{"compound": "Zn diffusing along a symmetric Σ5 (310)[001] tilt boundary in BCC molybdenum", "method": "DFT-r2SCAN", "remark": "this method missed its lab check", "segregation energy from its most stable site in bulk Mo (negative if bound) [eV]": -0.36}